Computed values

formula & space group & system & method & change in volume [%] \\
\hline
ordered ScTa₀.₅Nb₀.₅Se₃ & R3 & at 2 GPa & PBE & -3.182 \\
TaVO₅ & I4mm & at 2 GPa & PBEsol & -1.341 \\
CdZn2P2 & P-42m & at 15 GPa & PBEsol & -13.37 \\
K₂TiMoO₆ & P4/mmm & at 5 GPa & r2SCAN & -2.651 \\
rorisite (CaFCl) & - & at 10 GPa & PBEsol & -11.48 \\
LaNbO₄ & I4₁/a & at 9 GPa & PBE & -7.073 \\
PtSeTe & P3m1 & at 3 GPa & PBE+D3(BJ) & -3.557 \\
ordered Ge₀.₅Si₀.₅C & R3m & at 2 GPa & PBE+D3(BJ) & -23.34 \\
ReFeAs & P-62m & at 7.5 GPa & PBE & -2.785 \\
PbHfO₂S & P4/mmm & at 3 GPa & PBE & -2.537 \\
HfSiC₂ & R3m & at 9 GPa & PBE & -4.949 \\
Li₂TiWO₆ & R3 & at 3 GPa & PBEsol & -3.103 \\